First-principles data

Crystal  Symmetry  Case  Theory  Remark  Result
Cu₈Sb(110) slab  I4/mmm  11.0 Å film  hybrid DFT (HSE06)  -  electronic DOS in a window of about ±0.2 eV centered on the Fermi energy 0.236 states/eV per atom
MgPb₄S₄Se(100) slab  Imm2  4.1 Å film  DFT (r2SCAN)  -  average nearest-neighbor distance ⟨d_NN⟩ 2.614 Å; film thickness (nucleus to nucleus) 2.760 Å; min. internuclear distance 2.371 Å
As₂Hg(101̄1) slab  P3̄m1  8.4 Å film  DFT (LDA)  doubtful  work function φ 4.71 eV
Hf2PdGe2  P4/mbm  Al substituting for Ge, 1 in 12  PET-OMat-S (machine-learned potential)  -  substitution energy 0.04 eV
HfS₄W  P2₁  -  DFT (PBEsol)  -  cell volume per atom 17.3 Å3/atom
ordered Sb₂S₀.₅Te₂.₅  -  P atom occupying a Te lattice site (site 3 of 3) in a sheet, 1 in 10  DFT (r2SCAN)  -  work function φ 5.07 eV
Li₂MgS₃SeZr  Pm  -  PET-MAD-S 1.6 (machine-learned potential)  -  formation enthalpy -1.67 eV/atom
Al₂C₂Hf₃V  P3m1  neutral Al-site vacancy (next to 6 Al and 6 Hf), 32-atom cell, from the pure elements  PET-OMat-S (machine-learned potential)  -  formation energy 2.65 eV
Mn₂O₆Zn(101̄1) slab  P3̄1m  11.9 Å film  PBEsol+DMFT  -  maximum long-time d-shell magnetic moment in the paramagnetic phase 2.604 μ_B; largest instantaneous d-shell magnetic moment 2.912 μ_B
Hf₂IrO₈Ti  Cmm2  -  DFT (PBEsol)  doubtful; without LO-TO splitting  ω_max(Γ) 781 cm-1
AlAs₃Ga₅N₃(101̄0) slab  P31m  16.0 Å film  DFT (PBEsol)  -  electronic DOS in a window of about ±0.2 eV centered on the Fermi energy 0.056 states/eV per atom
Cr₃N₄Nb₄W  Amm2  neutral N-site vacancy (site 3 of 3), 24-atom cell  DFT (PBEsol)  -  electronic DOS in a window of about ±0.4 eV centered on the Fermi energy 0.447 states/eV per atom
ordered CdSe₀.₂Te₀.₈  I4̄m2  -  MACE-MPA-0 (machine-learned potential)  without LO-TO splitting  ω_max(Γ) 170 cm-1
Pt2AuSn4  -  (0001) film, about 9 Å thick (on the ordered crystal's own axes), with Ge for the outermost Sn  DFT (r2SCAN)  doubtful  electronic DOS in a window of about ±0.2 eV centered on the Fermi energy 0.563 states/eV per atom
CMo₃N₅Nb₃  P3m1  neutral C-on-N antisite defect (site 5 of 5), 48-atom cell  MS-B86bl  -  electronic DOS in a window of about ±0.4 eV centered on the Fermi energy 0.435 states/eV per atom
Co₂GaY₂  P4/mbm  neutral Y-site vacancy, 30-atom cell  PBEsol+DMFT  -  maximum long-time d-shell magnetic moment in the paramagnetic phase 0.898 μ_B; largest instantaneous d-shell magnetic moment 1.611 μ_B
Ca4AuSnN2  Amm2  (010) surface, 3.5 Å film  HSEsol  doubtful: the cells may differ in a second way, such as a distortion that only some of them made, so their differences needn't come from the stated change  work function φ 2.78 eV
ordered LiCdInTe₂.₅Se₀.₅  P1  -  DFT (PBEsol)  -  bulk elastic modulus 30 GPa
MoSe₈V₃  Pm  neutral vanadium-site vacancy (site 1 of 3), 24-atom cell  HSEsol  -  net spin magnetisation per cell 2.659 μ_B; maximum site-projected spin moment 1.315 μ_B
AsBaGePd₂  I4/mmm  -  HISS  -  electronic DOS in a window of about ±0.4 eV centered on the Fermi energy 0.307 states/eV per atom
Br₆GeRbSc(112̄0) slab  P312  7.0 Å film  hybrid DFT (HSE06)  -  computed lowest direct band-gap energy E_dir 4.024 eV
KOTl(010) slab  C2/m  5.4 Å film  PBEsol+D3(BJ)  doubtful: it includes the strain energy of another functional's geometry  E_surf 0.65 J m-2
ordered Hf₀.₂₅Ti₀.₇₅MoC₂  P2/m  neutral C-site vacancy (site 3 of 3), 32-atom cell  DFT (r2SCAN)  -  mean radial shift ⟨Δr⟩ of the defect's first neighbours (negative if inward) 0.144 Å; max. displacement of host atoms 0.166 Å
RuRhCoAl3  P3m1  (11-20) surface, 8.3 Å film  DFT (PBEsol)  -  electronic DOS in a window of about ±0.2 eV centered on the Fermi energy 0.714 states/eV per atom